DFT results

formula  space group  theory  result
marcasite-type FeSe2  Pnnm  DFT-r2SCAN  avg. on-site spring constant k of Fe 241 N/m; avg. on-site spring constant k of Se 196 N/m
Mo₂Rb₃Cl₉  P6₃/mmc  r2SCAN+U+rVV10  avg. on-site spring constant k of Rb 20 N/m; avg. on-site spring constant k of Mo 260 N/m; avg. on-site spring constant k of Cl 78 N/m
VZnSrF₆  P312  r2SCAN+U  avg. on-site spring constant k of Sr 121 N/m; avg. on-site spring constant k of Zn 181 N/m; avg. on-site spring constant k of V 267 N/m; avg. on-site spring constant k of F 100 N/m
Cu₂SrBaO₄  Amm2  DFT-r2SCAN  avg. on-site spring constant k of Ba 130 N/m; avg. on-site spring constant k of Sr 91 N/m; avg. on-site spring constant k of Cu 242 N/m; avg. on-site spring constant k of O 139 N/m
VYF₇  P2₁/c  r2SCAN+U  avg. on-site spring constant k of Y 252 N/m; avg. on-site spring constant k of V 551 N/m; avg. on-site spring constant k of F 132 N/m
KHg(CN)₂Cl·H₂O  Pnma  r2SCAN+rVV10  avg. on-site spring constant k of K 38 N/m; avg. on-site spring constant k of Hg 176 N/m; avg. on-site spring constant k of C 732 N/m; avg. on-site spring constant k of O 569 N/m; avg. on-site spring constant k of N 635 N/m; avg. on-site spring constant k of H 282 N/m
sodium triniobate  Pmmn  DFT-r2SCAN  avg. on-site spring constant k of Na 34 N/m; avg. on-site spring constant k of Nb 583 N/m; avg. on-site spring constant k of O 237 N/m
potassium hypochromate  Fmm2  r2SCAN+U  avg. on-site spring constant k of K 47 N/m; avg. on-site spring constant k of Cr 712 N/m; avg. on-site spring constant k of O 201 N/m
MnMg₂F₆  P-31m  r2SCAN+U  avg. on-site spring constant k of Mg 211 N/m; avg. on-site spring constant k of Mn 147 N/m; avg. on-site spring constant k of F 117 N/m
AlZnAsS  R3m  DFT-r2SCAN  avg. on-site spring constant k of Zn 91 N/m; avg. on-site spring constant k of Al 185 N/m; avg. on-site spring constant k of As 195 N/m; avg. on-site spring constant k of S 137 N/m
TiAl3-type Pd3In  I4/mmm  DFT-r2SCAN  avg. on-site spring constant k of Pd 117 N/m; avg. on-site spring constant k of In 119 N/m
ZnPdHo  P-62m  DFT-r2SCAN  avg. on-site spring constant k of Ho 88 N/m; avg. on-site spring constant k of Pd 81 N/m; avg. on-site spring constant k of Zn 68 N/m
SrNi₃C₄O₁₂  R32  r2SCAN+U  avg. on-site spring constant k of Sr 153 N/m; avg. on-site spring constant k of Ni 184 N/m; avg. on-site spring constant k of C 891 N/m; avg. on-site spring constant k of O 410 N/m
LaZr2F11  Ibam  DFT-r2SCAN  avg. on-site spring constant k of La 218 N/m; avg. on-site spring constant k of Zr 467 N/m; avg. on-site spring constant k of F 115 N/m
SrPt2  Fd-3m  DFT-r2SCAN  avg. on-site spring constant k of Sr 87 N/m; avg. on-site spring constant k of Pt 140 N/m
B₆C  R-3m  DFT-r2SCAN  avg. on-site spring constant k of B 366 N/m; avg. on-site spring constant k of C 483 N/m